DFT results

According to DFT-PBEsol, In5CdO8 [F-43m] has a resistivity ρ at 300 K of 34 micro-ohm cm.

According to DFT-r2SCAN, V2CAs [P63/mmc] has a resistivity ρ at 300 K of 29 micro-ohm cm. Experimentally, V2CAs (P63/mmc) has a resistivity of 130 μΩ cm (300 K).

At the DFT-r2SCAN level, Hf4YN4 [I4/m] shows a resistivity ρ at 300 K of 27 micro-ohm cm.

At the DFT-r2SCAN level, Ga3Pd4Sm2 [Cmce] shows a resistivity ρ at 300 K of 93 micro-ohm cm.

According to DFT-r2SCAN, NiMg2Sc [I4/mmm] has a resistivity ρ at 300 K of 18 micro-ohm cm.

According to DFT-r2SCAN, Mo5Ta7 [P4/mmm] has a resistivity ρ at 300 K of 11 micro-ohm cm.

At the DFT-r2SCAN level, Ir5Ho2B4 [Fmmm] shows a resistivity ρ at 300 K of 49 micro-ohm cm.

At the DFT-r2SCAN level, OsLa3 [Pnma] shows a resistivity ρ at 300 K of 555 micro-ohm cm.

According to DFT-r2SCAN, Pd2NbTe3 [P21/m] has a resistivity ρ at 300 K of 132 micro-ohm cm.

According to DFT-PBEsol, Zr5Te4 [I4/m] has a resistivity ρ at 300 K of 68 micro-ohm cm.

At the DFT-r2SCAN level, Ir3Se8 [R-3] shows a resistivity ρ at 300 K of 171 micro-ohm cm.

According to DFT-r2SCAN, ZrNb2C3 [P-3m1] has a resistivity ρ at 300 K of 28 micro-ohm cm.